[RPBE] (10-10)-oriented InNTi2 MAX phase surface: E_ads(H) from RPBE = -0.38 eV
[RPBE] (01-12)-oriented Ag3CrF6 surface (space group R-3c, rhombohedral) (remark: relaxed again to a c axis 13% longer than its try's): E_ads(H) from RPBE = 0.37 eV
[RPBE] (001)-oriented Mg5PbPd5Rh surface (space group P4/mmm, tetragonal): E_ads(H) from RPBE = -0.09 eV
[RPBE] (211)-oriented Ga5V2 surface (space group P4/mbm, tetragonal): E_ads(H) from RPBE = -0.09 eV, RPBE-calculated adsorption energy E_ads for OH = -0.48 eV, RPBE adsorption energy of H relative to that of OH = 0.39 eV
[RPBE] (301)-oriented BiIn8 surface (space group I4/mmm, tetragonal) (remark: relaxed again to a c axis 7% longer than its try's): E_ads(H) from RPBE = 0.75 eV, RPBE-calculated adsorption energy E_ads for OH = 0.38 eV, RPBE adsorption energy of H relative to that of OH = 0.38 eV
[RPBE] (110)-oriented In3Pd2Rh2Zn surface (space group Pn-3m, cubic): E_ads(H) from RPBE = -0.23 eV
[RPBE] TiCuGe (space group Pnma), (210) surface, slab: large: E_ads(H) from RPBE = -0.39 eV
[RPBE] (001)-oriented β′-Mg7Y surface: E_ads(H) from RPBE = -0.45 eV
[RPBE] (001)-oriented Si16Ta7W surface (space group F222, orthorhombic): E_ads(H) from RPBE = -0.24 eV, E_ads(N) from RPBE = -1.24 eV, difference in energy of adsorption (H minus N) at the GGA-RPBE level = 1.00 eV
[RPBE] (10-11)-oriented CoFe3Si4 surface (space group R3, rhombohedral): E_ads(H) from RPBE = -0.15 eV, RPBE-calculated adsorption energy E_ads for OH = -0.67 eV, RPBE adsorption energy of H relative to that of OH = 0.52 eV
[RPBE] (10-116)-oriented Bi6La2NiS2SrY5 surface (space group R3m, rhombohedral): E_ads(H) from RPBE = -0.06 eV
[RPBE] (001)-oriented Ge5MoNb4Sb5 surface (space group P4/n, tetragonal): E_ads(H) from RPBE = 0.18 eV, RPBE-calculated adsorption energy E_ads for CH3 = 0.73 eV, RPBE adsorption energy of H relative to that of CH3 = -0.55 eV
[RPBE] MnTiN2 (space group P4/mmm), (001) surface: E_ads(H) from RPBE = -0.13 eV, RPBE-calculated adsorption energy E_ads for OH = -0.31 eV, RPBE adsorption energy of H relative to that of OH = 0.18 eV
[RPBE] (111)-oriented Al8Au3Ni surface (space group Pm-3m, cubic), slab: large: E_ads(H) from RPBE = -0.25 eV, RPBE-calculated adsorption energy E_ads for CO = -0.94 eV, RPBE adsorption energy of H relative to that of CO = 0.69 eV
[RPBE] (112)-oriented CuSiTi surface (space group I4/mmm, tetragonal), slab: large: E_ads(H) from RPBE = -0.23 eV
[RPBE] (131)-oriented CoGe2Th surface (space group Cmcm, orthorhombic): E_ads(H) from RPBE = -0.12 eV
[RPBE] Sc2Ni2SnTe (space group I-42d), (102) surface: E_ads(H) from RPBE = -1.00 eV
[RPBE] (201)-oriented C4Nb3Ta surface (space group Cmmm, orthorhombic): E_ads(H) from RPBE = 0.19 eV
[RPBE] K2ZnTe2 (space group Ibam), (010) surface (remark: relaxed again to a volume 13% larger than its try's): E_ads(H) from RPBE = 1.63 eV
[RPBE] (101)-oriented Co2GeSe surface (space group Pmn21, orthorhombic): E_ads(H) from RPBE = -0.13 eV
[RPBE] SrCa2Ru2O7 (space group Cmc21), (100) surface: E_ads(H) from RPBE = -0.30 eV, RPBE-calculated adsorption energy E_ads for OH = 0.12 eV, RPBE adsorption energy of H relative to that of OH = -0.43 eV
[RPBE] ullmannite-type IrSbSe (space group P213), (100) surface: E_ads(H) from RPBE = -0.46 eV
[RPBE] (100)-oriented Cd6InO8 surface (space group Fm-3m, cubic), slab: large: E_ads(H) from RPBE = -2.15 eV
[RPBE] (010)-oriented BiCdPdPt surface (space group Cmcm, orthorhombic), slab: large: E_ads(H) from RPBE = -0.13 eV, E_ads(S) from RPBE = -0.06 eV, difference in energy of adsorption (H minus S) at the GGA-RPBE level = -0.07 eV